Mg5PdAu4 (P4/mmm) / r²SCAN / states at Fermi level with spin-orbit coupling: 0.27 per eV per atom